DFT results

MgCs2H4 (space group I4/mmm) by G0W0+BSE -> binding energy of the lowest Q = 0 exciton 0.578 eV, index of refraction at 589 nm (excitons included) 1.901
AlInB2P4 (space group Pmm2) by LDA -> heat of formation -0.11 eV/atom
SnIn2 (space group C2/m) by PET-MAD-S 1.6 (machine-learned potential) -> lowest zone-centre optic mode frequency (negative when imaginary) 23.94 cm-1
Zn5CdMgSe7 (space group R3m) by PBEsol -> calculated band-gap energy 1.03 eV